Calculated properties

Within r2SCAN+rVV10, SiCl4 adsorbed on fluorinated anatase TiO2(101), with 5.2 terminal F and 5.2 bridging F per nm² (coverage 0.86 per nm², intact) is found to have a shortest nonbonded distance from adsorbate Cl to surface Ti of 4.16 Å and a largest change in Si-Cl bond length on adsorption of 0.004 Å.
TiCl$_4$ adsorbed on TiN(111) terminated by a complete O layer on the sites of the next N layer (adsorbed as the whole molecule, 1.08 per square nanometre) was studied in r2SCAN+rVV10 (remark: an idealized termination), where its shortest nonbonded distance from adsorbate Cl to surface Ti equals 3.86 Å and its largest change in Ti-Cl bond length on adsorption equals 0.002 Å.